Crystal	System	Theory	Remark	Result
amorphous gallium-zinc oxide (1:1 Ga:Zn)	O atom (bonded to 2 Ga and 1 Zn; 3.20 Å from the defect) at an O vacancy holding one H (charge +1; as H on metal; the missing O was bonded to 2 Ga and 1 Zn; nearest metals Ga at 1.6 Å, Ga at 2.0 Å, Zn at 2.5 Å, Zn at 3.1 Å and Zn at 3.3 Å)	HSE06 on r²SCAN geometries	such values missed their lab check; a learned potential made the glass	¹⁷O quadrupole coupling C_Q (eQV_zz/h) -3.35 MHz
amorphous In-Ga-Zn oxide (In:Ga:Zn = 1:4:1)	O atom (bonded to 3 Ga; 2.67 Å from the defect) at an O vacancy holding two H (charge +2; as one H on metal and a hydroxyl; the missing O was bonded to 2 Ga and 1 Zn; nearest metals Ga at 1.8 Å, Ga at 1.9 Å, Zn at 2.6 Å, Ga at 2.9 Å and Ga at 3.7 Å)	r²SCAN	such values missed their lab check; a learned potential made the glass	¹⁷O quadrupole coupling C_Q (eQV_zz/h) 5.92 MHz; quadrupolar asymmetry parameter ηQ 0.26
amorphous In-Ga-Zn oxide (In:Ga:Zn = 2:3:1)	O atom (bonded to 3 In and 1 Zn; 3.13 Å from the defect) at an O vacancy (charge 0; the missing O was bonded to 3 In; nearest metals In at 1.8 Å, In at 2.0 Å, In at 2.5 Å, Zn at 3.4 Å and Ga at 3.5 Å)	r²SCAN	such values missed their lab check; a learned potential made the glass	¹⁷O quadrupole coupling C_Q (eQV_zz/h) 1.29 MHz; quadrupolar asymmetry parameter ηQ 0.70
a-In–Ga–Zn–O with cation ratio In:Ga:Zn = 3:2:1	O atom (bonded to 1 In, 2 Ga and 1 Zn; 3.92 Å from the defect) at interstitial H (charge -1; as a hydroxyl; nearest metals In at 2.6 Å, Zn at 2.6 Å, In at 2.7 Å, Ga at 2.8 Å and Ga at 3.0 Å)	HSE06 on r²SCAN geometries	such values missed their lab check; a learned potential made the glass; it may ionize in a larger cell; metals trap two of the electrons, and in HSE06 such forms are almost never as stable as charge +1	¹⁷O quadrupole coupling C_Q (eQV_zz/h) -2.62 MHz
amorphous indium-gallium oxide (1:2 In:Ga)	O atom (bonded to 3 Ga at 1.86 to 2.03 Å), defect-free, quenched sample 5	HSE06 on r²SCAN geometries	such values missed their lab check; a learned potential made the glass	¹⁷O quadrupole coupling C_Q (eQV_zz/h) 5.95 MHz
amorphous In-Ga oxide (In:Ga = 1:5)	O atom (bonded to 1 In and 2 Ga; 3.18 Å from the defect) at an O vacancy (charge +2; the missing O was bonded to 2 In and 2 Ga; nearest metals Ga at 1.7 Å, Ga at 2.2 Å, In at 2.5 Å, In at 2.9 Å and Ga at 3.1 Å)	LAK on r²SCAN geometries	such values missed their lab check; a learned potential made the glass; includes a lasting rearrangement of the glass	¹⁷O quadrupole coupling C_Q (eQV_zz/h) 5.94 MHz
amorphous indium-gallium oxide (2:1 In:Ga)	O atom (bonded to 2 In and 1 Ga; 2.85 Å from the defect) at an O vacancy (charge +2; the missing O was bonded to 2 In and 1 Ga; nearest metals Ga at 2.0 Å, In at 2.3 Å, In at 2.5 Å, Ga at 2.7 Å and In at 3.0 Å)	r²SCAN	such values missed their lab check; a learned potential made the glass	¹⁷O quadrupole coupling C_Q (eQV_zz/h) 5.08 MHz; quadrupolar asymmetry parameter ηQ 0.12
a-In–Ga–Zn–O with cation ratio In:Ga:Zn = 2:1:3	O atom (bonded to 2 In, 1 Ga and 1 Zn; 3.12 Å from the defect) at interstitial H (charge -1; as a hydroxyl; nearest metals Zn at 2.3 Å, Zn at 2.4 Å, Zn at 2.5 Å, Zn at 2.6 Å and In at 2.8 Å)	HSE06 on r²SCAN geometries	such values missed their lab check; a learned potential made the glass; metals trap two of the electrons, and in HSE06 such forms are almost never as stable as charge +1; includes a lasting rearrangement of the glass	¹⁷O quadrupole coupling C_Q (eQV_zz/h) 2.74 MHz
amorphous indium-zinc oxide (2:1 In:Zn)	O atom (bonded to 4 In; 3.16 Å from the defect) at interstitial H (charge +1; as a hydroxyl; nearest metals Zn at 2.4 Å, In at 2.5 Å, Zn at 2.5 Å, In at 2.9 Å and Zn at 3.1 Å)	HSE06 on r²SCAN geometries	such values missed their lab check; a learned potential made the glass	¹⁷O quadrupole coupling C_Q (eQV_zz/h) -1.82 MHz
a-In–Ga–Zn–O with cation ratio In:Ga:Zn = 5:1:6	O atom (bonded to 2 In and 2 Zn; 3.45 Å from the defect) at an O vacancy with one H 2.0 Å away (charge -1; as H on metal; the missing O was bonded to 1 In, 1 Ga and 1 Zn; the metals nearest to the vacant site are Zn at 1.6 Å, Ga at 1.7 Å, In at 2.3 Å, Zn at 3.4 Å and In at 3.4 Å)	r²SCAN	such values missed their lab check; a learned potential made the glass; it may ionize in a larger cell; metals trap two of the electrons, and in HSE06 such forms are almost never as stable as charge +1	¹⁷O quadrupole coupling C_Q (eQV_zz/h) 2.39 MHz; quadrupolar asymmetry parameter ηQ 0.70
a-InGaZnO4 (low density, 5.53 g/cc)	O atom (bonded to 1 In and 3 Zn; 3.72 Å from the defect) at interstitial H (charge +1; as a hydroxyl; nearest metals Zn at 2.4 Å, Ga at 2.7 Å, Zn at 2.8 Å, Ga at 2.8 Å and Zn at 2.9 Å)	HSE06 on r²SCAN geometries	such values missed their lab check; a learned potential made the glass; the sign means little, as η is near 1	¹⁷O quadrupole coupling C_Q (eQV_zz/h) 3.18 MHz
amorphous gallium-zinc oxide (2:1 Ga:Zn)	O atom (bonded to 2 Ga and 1 Zn at 1.82 to 1.93 Å), defect-free, quenched sample 8	HSE06 on r²SCAN geometries	such values missed their lab check; a learned potential made the glass	¹⁷O quadrupole coupling C_Q (eQV_zz/h) 4.16 MHz